r2SCAN meta-GGA gives RbTaF₆ (Fm3̄m) (+2% axial strain along [001] at fixed cross-section) (remark: without LO-TO splitting) a highest zone-center phonon frequency of 690 cm-1. HSE06 hybrid DFT gives Cd₂SSe (I4₁/amd) (under 2 GPa) (remark: without LO-TO splitting) a highest zone-center phonon frequency of 250 cm-1.